{"formula": "Sc2Mn2CSi2(1 0 0)", "sg": "#139", "case": "7.5 Å thick", "xc": "hybrid DFT (HSE06)", "remark": "doubtful", "workfunction [eV]": 3.68}
{"formula": "Sc5Sb4Te", "sg": "I4/m", "case": "(001) surface, 11.6 Å film", "xc": "DFT (r2SCAN)", "workfunction [eV]": 3.88}
{"formula": "Al5Se8", "sg": "F-43m", "case": "(001) surface, 5.2 Å film", "xc": "PBEsol+D3", "workfunction [eV]": 5.73}
{"formula": "intermetallic Be2Ru(10-10)", "sg": "#194", "case": "7.5 Å thick", "xc": "hybrid DFT (HSE06)", "workfunction [eV]": 4.41}
{"formula": "intermetallic Rh3Ni4", "case": "(001)-oriented slab, film thickness ~12 Å, {100}-oriented with respect to the parent cubic axes", "xc": "HISS", "remark": "doubtful", "workfunction [eV]": 4.47}
{"formula": "Zr3VIn2C2", "sg": "P3m1", "case": "(11-20) surface, 4.9 Å film", "xc": "hybrid DFT (HSE06)", "workfunction [eV]": 3.52}
{"formula": "YGe (yttrium germanide)", "sg": "#141", "case": "(0 0 1)-oriented surface, 5.3 Å thick", "xc": "r²SCAN+rVV10", "workfunction [eV]": 2.77}
{"formula": "NbPdSi", "sg": "Pnma", "case": "(110) surface, 6.5 Å film", "xc": "HISS", "workfunction [eV]": 4.19}
{"formula": "intermetallic WCr(0 0 1)", "sg": "#129", "case": "12.0 Å thick", "xc": "MS-PBEl", "workfunction [eV]": 4.20}
{"formula": "Hf4MoGe3 (hafnium molybdenum germanide)", "sg": "#140", "case": "(1 0 1)-oriented surface, 9.3 Å thick", "xc": "hybrid DFT (HSE06)", "workfunction [eV]": 3.83}
{"formula": "intermetallic Ru5Rh(10-10)", "sg": "#155", "case": "4.0 Å thick", "xc": "hybrid DFT (HSE06)", "workfunction [eV]": 4.24}
{"formula": "HfTaSe2Te2", "sg": "Cm", "case": "sheet, 1 layer", "xc": "rVV10", "remark": "doubtful", "workfunction [eV]": 4.54}
{"formula": "Nb2CuCS2(11-20)", "sg": "#156", "case": "6.6 Å thick", "xc": "DFT-PBEsol", "workfunction [eV]": 4.55}
{"formula": "BaAu2BiSb", "sg": "P4/nmm", "case": "(100) surface, 4.9 Å film", "xc": "DFT (LDA)", "workfunction [eV]": 3.31}
{"formula": "intermetallic Pd2Au2Ag3(0 0 1)", "sg": "#12", "case": "12.5 Å thick", "xc": "HISS", "workfunction [eV]": 4.25}
{"formula": "TiS5 (titanium sulfide)", "sg": "#63", "case": "2D form, 2-layer slab", "xc": "DFT (LDA)", "workfunction [eV]": 5.31}
{"formula": "intermetallic MgZr3Co2(1 0 1)", "sg": "#123", "case": "5.9 Å thick", "xc": "hybrid DFT (HSE06)", "remark": "doubtful", "workfunction [eV]": 3.67}
{"formula": "intermetallic CaYRh4Sn2(11-20)", "sg": "#187", "case": "11.1 Å thick", "xc": "DFT (r2SCAN)", "workfunction [eV]": 3.97}
{"formula": "intermetallic Ru4Ir4Ni(1 0 0)", "sg": "#139", "case": "8.0 Å thick", "xc": "HSE12s", "workfunction [eV]": 4.44}
{"formula": "intermetallic WCo(10-10)", "sg": "#166", "case": "6.2 Å thick", "xc": "r²SCAN+rVV10", "workfunction [eV]": 4.75}
{"formula": "intermetallic Hf4RuZn3(1 1 0)", "sg": "#123", "case": "11.5 Å thick", "xc": "hybrid DFT (HSE06)", "workfunction [eV]": 4.43}
{"formula": "Sc5SiSe4", "case": "(100)-oriented slab, film thickness ~9 Å, {310}-oriented with respect to the parent cubic axes", "xc": "hybrid DFT (HSE06)", "remark": "doubtful", "workfunction [eV]": 2.99}
{"formula": "ScInAlN3 (scandium indium aluminum nitride)", "sg": "#15", "case": "(0 1 0)-oriented surface, 14.0 Å thick", "xc": "DFT-PBEsol", "workfunction [eV]": 4.75}
{"formula": "intermetallic Pd3CuZn(1 1 0)", "sg": "#63", "case": "7.9 Å thick", "xc": "hybrid DFT (HSE06)", "workfunction [eV]": 4.60}